Calculated properties

Compound, System, Theory, Remark, Result
a-InZnO (In:Zn = 1:2), "In atom (neighbours O at 2.11, 2.15, 2.17, 2.19 and 2.20 Å; H at 2.39 Å; nearest metal In at 3.28 Å; 2.39 Å from the defect) at interstitial H (charge 0; as H on metal; nearest metals Zn at 1.7 Å, In at 2.4 Å, Zn at 2.8 Å, In at 2.9 Å and Zn at 3.1 Å)", LAK on r²SCAN geometries, a learned potential made the glass; the structure isn't a minimum in HSE06; this form is never the stable one in HSE06, N_s↑ − N_s↓ in the atom's PAW sphere -0.003 electrons; spin-up minus spin-down p occupancy of the atom's PAW sphere 0.000 electrons; spin-up minus spin-down d occupation in the atom's PAW sphere 0.005 electrons
amorphous InGaZnO4 quenched at 3 K/ps, "In atom (neighbours O at 2.05, 2.16, 2.19 and 2.37 Å; nearest metal Zn at 2.95 Å; 2.04 Å from the defect) at an O vacancy holding one H (charge 0; as H on metal; the missing O was bonded to 1 In, 1 Ga and 1 Zn; nearest metals Ga at 2.0 Å, In at 2.0 Å, Zn at 2.1 Å, Zn at 2.8 Å and Ga at 3.0 Å)", LAK on r²SCAN geometries, a learned potential made the glass; it may ionize in a larger cell; this form is never the stable one in HSE06, N_s↑ − N_s↓ in the atom's PAW sphere 0.048 electrons; spin-up minus spin-down p occupancy of the atom's PAW sphere 0.029 electrons; spin-up minus spin-down d occupation in the atom's PAW sphere 0.005 electrons
amorphous In-Zn oxide (In:Zn = 1:1), "In atom (neighbours O at 2.04, 2.16, 2.31 and 2.41 Å; nearest metal Zn at 3.22 Å; 1.83 Å from the defect) with the most spin in its sphere at an O vacancy (charge +1; the missing O was bonded to 1 In and 3 Zn; nearest metals In at 1.8 Å, Zn at 1.9 Å, Zn at 2.2 Å, Zn at 2.6 Å and Zn at 3.3 Å)", HSE06 on r²SCAN geometries, a learned potential made the glass; it may ionize in a larger cell; this form is never the stable one in HSE06, N_s↑ − N_s↓ in the atom's PAW sphere 0.140 electrons; spin-up minus spin-down p occupancy of the atom's PAW sphere 0.075 electrons; spin-up minus spin-down d occupation in the atom's PAW sphere 0.003 electrons
a-GaZnO (Ga:Zn = 1:2), "Ga atom (neighbours O at 1.80, 1.84 and 1.87 Å; nearest metal Zn at 2.89 Å; 1.73 Å from the defect) with the most spin in its sphere at an O vacancy (charge +1; the missing O was bonded to 2 Ga and 1 Zn; nearest metals Ga at 1.7 Å, Zn at 1.9 Å, Zn at 2.5 Å, Ga at 3.2 Å and Zn at 3.6 Å)", HSE06 on r²SCAN geometries, a learned potential made the glass; this form is never the stable one in HSE06, N_s↑ − N_s↓ in the atom's PAW sphere 0.076 electrons; spin-up minus spin-down p occupancy of the atom's PAW sphere 0.100 electrons; spin-up minus spin-down d occupation in the atom's PAW sphere 0.011 electrons
a-GaZnO (Ga:Zn = 1:5), "Ga atom (neighbours O at 1.84, 1.85 and 1.89 Å; nearest metal Zn at 2.93 Å; 1.84 Å from the defect) with the most spin in its sphere at an O vacancy (charge +1; the missing O was bonded to 1 Ga and 2 Zn; nearest metals Ga at 1.8 Å, Zn at 2.0 Å, Zn at 2.7 Å, Zn at 2.8 Å and Zn at 2.8 Å)", HSE06 on r²SCAN geometries, a learned potential made the glass; this form is never the stable one in HSE06, N_s↑ − N_s↓ in the atom's PAW sphere 0.100 electrons; spin-up minus spin-down p occupancy of the atom's PAW sphere 0.103 electrons; spin-up minus spin-down d occupation in the atom's PAW sphere 0.010 electrons
amorphous In-Ga-Zn-O (In:Ga:Zn = 1:2:1), "In atom (neighbours O at 2.10, 2.13, 2.13, 2.20, 2.26 and 2.34 Å; nearest metal Zn at 3.07 Å; 4.94 Å from the defect) at an O vacancy (charge +1; the missing O was bonded to 1 In and 2 Zn; nearest metals Zn at 1.8 Å, In at 1.8 Å, Zn at 1.9 Å, Ga at 3.5 Å and Ga at 3.7 Å)", HSE06 on r²SCAN geometries, a learned potential made the glass; this form is never the stable one in HSE06, N_s↑ − N_s↓ in the atom's PAW sphere 0.002 electrons; spin-up minus spin-down p occupancy of the atom's PAW sphere 0.001 electrons; spin-up minus spin-down d occupation in the atom's PAW sphere 0.000 electrons
amorphous In-Ga-Zn-O (In:Ga:Zn = 2:3:1), "O atom (neighbours Zn at 1.98 Å (which has 4 O), In at 2.08 Å (4 O), Ga at 2.20 Å (4 O), In at 2.39 Å (6 O); 1.7 Å from the defect) at an O vacancy holding one H (charge 0; as H on metal; the missing O was bonded to 2 In and 2 Ga; nearest metals In at 1.7 Å, Zn at 1.8 Å, Ga at 2.2 Å, Ga at 3.2 Å and Ga at 3.6 Å)", HSE06 on r²SCAN geometries, a learned potential made the glass; it may ionize in a larger cell; this form is never the stable one in HSE06, N_s↑ − N_s↓ in the atom's PAW sphere 0.007 electrons; spin-up minus spin-down p occupancy of the atom's PAW sphere 0.094 electrons
amorphous In-Ga-Zn-O (In:Ga:Zn = 1:3:6), "In atom (neighbours O at 2.09, 2.10, 2.11, 2.24, 2.30 and 2.31 Å; nearest metal Zn at 2.98 Å; 4.73 Å from the defect) at an O vacancy (charge +1; the missing O was bonded to 4 Zn; nearest metals Zn at 1.8 Å, Zn at 2.1 Å, Zn at 2.7 Å, Zn at 2.8 Å and Ga at 3.5 Å)", r²SCAN, a learned potential made the glass; this form is never the stable one in HSE06, N_s↑ − N_s↓ in the atom's PAW sphere 0.002 electrons; spin-up minus spin-down p occupancy of the atom's PAW sphere 0.000 electrons; spin-up minus spin-down d occupation in the atom's PAW sphere 0.000 electrons
a-GaZnO (Ga:Zn = 5:1), "Ga atom (neighbours O at 1.79, 1.84, 1.87 and 1.87 Å; nearest metal Zn at 3.02 Å; 4.48 Å from the defect) at an O vacancy (charge +1; the missing O was bonded to 3 Ga; nearest metals Ga at 1.6 Å, Ga at 2.3 Å, Ga at 2.5 Å, Ga at 2.9 Å and Ga at 3.3 Å)", HSE06 on r²SCAN geometries, a learned potential made the glass; it may ionize in a larger cell; this form is never the stable one in HSE06, N_s↑ − N_s↓ in the atom's PAW sphere 0.004 electrons; spin-up minus spin-down p occupancy of the atom's PAW sphere 0.003 electrons; spin-up minus spin-down d occupation in the atom's PAW sphere 0.001 electrons
non-crystalline Ga2O3, "Ga atom (neighbours O at 1.87, 1.89, 1.89, 1.91 and 2.16 Å; nearest metal Ga at 2.80 Å; 4.59 Å from the defect) at an O vacancy (charge +1; the missing O was bonded to 3 Ga; nearest metals Ga at 1.7 Å, Ga at 2.3 Å, Ga at 3.1 Å, Ga at 3.3 Å and Ga at 3.6 Å)", LAK on r²SCAN geometries, a learned potential made the glass; this form is never the stable one in HSE06, N_s↑ − N_s↓ in the atom's PAW sphere 0.002 electrons; spin-up minus spin-down p occupancy of the atom's PAW sphere 0.002 electrons; spin-up minus spin-down d occupation in the atom's PAW sphere 0.001 electrons
amorphous In-Ga-Zn oxide (In:Ga:Zn = 1:3:2), "Zn atom (neighbours O at 1.92, 1.95, 1.98 and 1.99 Å; nearest metal Ga at 2.86 Å; 4.09 Å from the defect) at an O vacancy holding one H (charge 0; as H on metal; the missing O was bonded to 3 Ga; nearest metals Ga at 1.7 Å, Ga at 2.0 Å, Ga at 2.1 Å, Ga at 3.4 Å and Ga at 3.6 Å)", r²SCAN, a learned potential made the glass; this form is never the stable one in HSE06, N_s↑ − N_s↓ in the atom's PAW sphere 0.003 electrons; spin-up minus spin-down p occupancy of the atom's PAW sphere 0.003 electrons; spin-up minus spin-down d occupation in the atom's PAW sphere 0.001 electrons
amorphous In-Ga oxide (In:Ga = 3:1), "In atom (neighbours O at 2.07, 2.13, 2.15, 2.21, 2.27 and 2.43 Å; nearest metal Ga at 2.94 Å; 4.46 Å from the defect) at an O vacancy holding one H (charge 0; as H on metal; the missing O was bonded to 2 In and 1 Ga; nearest metals In at 2.0 Å, In at 2.1 Å, In at 3.4 Å, In at 3.5 Å and In at 3.7 Å)", HSE06 on r²SCAN geometries, a learned potential made the glass; this form is never the stable one in HSE06, N_s↑ − N_s↓ in the atom's PAW sphere 0.001 electrons; spin-up minus spin-down p occupancy of the atom's PAW sphere 0.000 electrons; spin-up minus spin-down d occupation in the atom's PAW sphere 0.001 electrons
a-GaZnO (Ga:Zn = 2:1), "Zn atom (neighbours O at 1.99, 2.02 and 2.04 Å; H at 1.71 Å; nearest metal Zn at 2.90 Å; 1.71 Å from the defect) at an O vacancy holding one H (charge 0; as H on metal; the missing O was bonded to 2 Ga and 2 Zn; nearest metals Ga at 1.9 Å, Zn at 2.1 Å, Ga at 2.1 Å, Zn at 3.2 Å and Ga at 3.2 Å)", LAK on r²SCAN geometries, a learned potential made the glass; this form is never the stable one in HSE06, N_s↑ − N_s↓ in the atom's PAW sphere 0.010 electrons; spin-up minus spin-down p occupancy of the atom's PAW sphere 0.011 electrons; spin-up minus spin-down d occupation in the atom's PAW sphere 0.005 electrons
a-GaZnO (Ga:Zn = 1:1), "Ga atom (neighbours O at 1.84, 1.84 and 1.88 Å; nearest metal Zn at 2.80 Å; 4.36 Å from the defect) with the most spin in its sphere at an O vacancy holding one H (charge 0; as H on metal; the missing O was bonded to 1 Ga and 3 Zn; nearest metals Zn at 1.7 Å, Zn at 2.0 Å, Ga at 2.2 Å, Zn at 2.3 Å and Ga at 3.3 Å)", LAK on r²SCAN geometries, a learned potential made the glass; this form is never the stable one in HSE06, N_s↑ − N_s↓ in the atom's PAW sphere 0.111 electrons; spin-up minus spin-down p occupancy of the atom's PAW sphere 0.121 electrons; spin-up minus spin-down d occupation in the atom's PAW sphere 0.004 electrons
amorphous In-Ga oxide (In:Ga = 1:5), "O atom (neighbours Ga at 1.85 Å (which has 4 O), Ga at 1.92 Å (4 O), Ga at 1.95 Å (4 O); 3.16 Å from the defect) at an O vacancy (charge +1; the missing O was bonded to 1 In and 2 Ga; nearest metals Ga at 1.9 Å, In at 2.2 Å, Ga at 2.4 Å, Ga at 3.4 Å and Ga at 3.7 Å)", HSE06 on r²SCAN geometries, a learned potential made the glass; this form is never the stable one in HSE06, N_s↑ − N_s↓ in the atom's PAW sphere 0.005 electrons; spin-up minus spin-down p occupancy of the atom's PAW sphere 0.029 electrons
amorphous In-Ga-Zn oxide (In:Ga:Zn = 3:2:1), "In atom (neighbours O at 2.08, 2.15, 2.15, 2.27 and 2.55 Å; nearest metal Zn at 3.13 Å; 2.15 Å from the defect) with the most spin in its sphere at an O vacancy (charge +1; the missing O was bonded to 2 In and 2 Ga; nearest metals In at 2.1 Å, Ga at 2.3 Å, In at 2.3 Å, Ga at 2.4 Å and In at 3.0 Å)", LAK on r²SCAN geometries, a learned potential made the glass; it may ionize in a larger cell; this form is never the stable one in HSE06, N_s↑ − N_s↓ in the atom's PAW sphere 0.124 electrons; spin-up minus spin-down p occupancy of the atom's PAW sphere 0.063 electrons; spin-up minus spin-down d occupation in the atom's PAW sphere 0.001 electrons